Simulation summary

When NiTi$_2$O$_5$ (Cmcm) is calculated with r2SCAN+U, the phonon mean free path at 50% cumulative lattice thermal conductivity at 300 K (BTE, r2SCAN+U) is 56.8 nm and the four-phonon contribution to the total scattering rate of heat-carrying phonons at 300 K (BTE, r2SCAN+U) is 7.2 %.

We ran r2SCAN on half-Heusler TiCoSb (F$\bar{4}$3m) and found that its V/N is 16.7 A^3/atom.

We ran r2SCAN+rVV10 on n = 3 Ruddlesden-Popper Ca$_4$Ti$_3$O$_{10}$ and found that its magnetic moment per atom is 0.00 μB per atom.

When Ba2Fe2As4O11 (I4/mcm) (gap: HSE06, wavelength: 589, thickness: 500) is calculated with r2SCAN+U, the theoretical Kane energy E$_P$ of the lowest direct interband transition is 0.00 eV.

We ran r2SCAN on Sm$_2$Fe$_{15}$Al$_2$N$_3$ (R$\bar{3}$m) (remark: 4f moments left out) and found that its magnetic moment per atom is 1.70 μB per atom.

When Ba2NiRuO6 (P-3m1) is calculated with Meep, on r2SCAN, the dense-line contrast of the mask is 99.9 % and the mask-induced best-focus difference between two pitches is 9.3 nm.

When the (-112) surface of Sr2La2MgSn3O12 (P1) is calculated with r2SCAN, the surface formation energy is 1.35 J m⁻².

We ran the bands' velocities (r2SCAN, with PBEsol's spin-orbit correction) on CaIr2Ge2 (I4/mmm) and found that its plasma frequency ω$_p$ (r²SCAN, with any spin-orbit correction) is 4.17 eV.

We ran r2SCAN+rVV10 on HoMgIn (P$\bar{6}$2m) and found that its E$_f$ is -0.50 eV/atom.

When CaSnTeO$_6$ (P312) is calculated with G0W0 with the Bethe-Salpeter equation (from r2SCAN) (remark: estimated for the indirect exciton, with the direct one at 4.92 eV), the theoretical G0W0+BSE optical gap is 4.63 eV.

We ran r2SCAN on BaTe$_3$ (100) (P$\bar{4}$2$_1$m) and found that its ionization potential (IP) is 5.30 eV.

When Tb2MgTiO6 (P21/c) is calculated with r2SCAN, the bulk modulus K is 180 GPa.